Calculated properties

When Co4NiPt (space group Pmmm) is calculated with r2SCAN meta-GGA, the saturation magnetic polarisation Js is 1.46 T and the DOS spin polarization at EF is -71 %. When Ti4SnBi (space group C2/m) is calculated with r2SCAN meta-GGA, the saturation magnetic polarisation Js is 0.14 T and the DOS spin polarization at EF is 63 %. We ran r2SCAN meta-GGA on MgNiIrGa (space group F-43m) and found that its saturation magnetic polarisation Js is 0.068 T and its DOS spin polarization at EF is 30 %. We ran r2SCAN meta-GGA on Sc7P3 (space group P63mc) and found that its saturation magnetic polarisation Js is 0.065 T and its DOS spin polarization at EF is -28 %. When Am(H2SO4)2(HSO4)2 (space group P-1) is calculated with r2SCAN+rVV10, the saturation magnetic polarisation Js is 0.26 T. We ran r2SCAN+U on NaAg2CuF6 (space group P21/c) and found that its saturation magnetic polarisation Js is 0.18 T. When CaNiTi2O6 (space group C2/c) is calculated with r2SCAN+U, the saturation magnetic polarisation Js is 0.19 T. We ran r2SCAN+U on Cs3WF6 (space group P4/mnc) and found that its saturation magnetic polarisation Js is 0.16 T. We ran r2SCAN+U on NaGdCu2F8 (space group I422) and found that its saturation magnetic polarisation Js is 0.39 T. When Cs2KTiF6 (space group Immm) is calculated with r2SCAN+U, the saturation magnetic polarisation Js is 0.062 T. We ran r2SCAN meta-GGA on NpOsPN (space group P4/nmm) and found that its saturation magnetic polarisation Js is 0.53 T and its DOS spin polarization at EF is 64 %. When ZnMn5S8 (space group F-43m) is calculated with r2SCAN meta-GGA, the saturation magnetic polarisation Js is 0.49 T and the DOS spin polarization at EF is 100 %. When Sc4AuGeC2 (space group P-6m2) is calculated with r2SCAN meta-GGA, the saturation magnetic polarisation Js is 0.053 T and the DOS spin polarization at EF is 40 %. We ran r2SCAN meta-GGA on CaFe5As3 (space group P21/m) and found that its saturation magnetic polarisation Js is 0.31 T and its DOS spin polarization at EF is 15 %. We ran r2SCAN meta-GGA on La15In4Al (space group P4/mmm) and found that its saturation magnetic polarisation Js is 0.065 T and its DOS spin polarization at EF is 14 %. We ran r2SCAN+rVV10 on C6H18Cl2MnN18O4 (space group P3) and found that its saturation magnetic polarisation Js is 0.13 T. We ran r2SCAN meta-GGA on CeNbO4I (space group C2/m) and found that its saturation magnetic polarisation Js is 0.036 T and its DOS spin polarization at EF is 93 %. We ran r2SCAN meta-GGA on Mg7Mn (space group P-6m2) and found that its saturation magnetic polarisation Js is 0.28 T and its DOS spin polarization at EF is -15 %. We ran r2SCAN+rVV10 on Cs3TlPu2Cl9 (space group C2/m) and found that its saturation magnetic polarisation Js is 0.24 T and its DOS spin polarization at EF is 100 %. We ran r2SCAN+rVV10 on CuSb2Xe4F20 (space group I-4) and found that its saturation magnetic polarisation Js is 0.025 T. We ran r2SCAN+rVV10 on Rb2AgEuCl6 (space group Fm-3m) and found that its saturation magnetic polarisation Js is 0.23 T and its DOS spin polarization at EF is 100 %. We ran r2SCAN+U on LaCeMo2O8 (space group I-4) and found that its saturation magnetic polarisation Js is 0.21 T. We ran r2SCAN meta-GGA on TiMnCo2Pt2Al2 (space group P-4m2) and found that its saturation magnetic polarisation Js is 0.75 T and its DOS spin polarization at EF is 100 %. When Co2Ni9Pd (space group P4/mmm) is calculated with r2SCAN meta-GGA, the saturation magnetic polarisation Js is 0.97 T and the DOS spin polarization at EF is -74 %.